Q: What does r2SCAN+rVV10 give for SiH2 on unpassivated C54-TiSi2(001) (coverage 0.64 per nm², intact) (remark: the thin slab distorts; the surface is metastable, as it has a lower form)?
A: The shortest bond from adsorbate Si to surface Ti is 2.65 Å, the shortest Si–Si adsorbate–surface bond is 2.28 Å, the shortest bond from adsorbate H to surface Ti is 1.93 Å and the largest Si-H bond length change upon adsorption is 0.123 Å.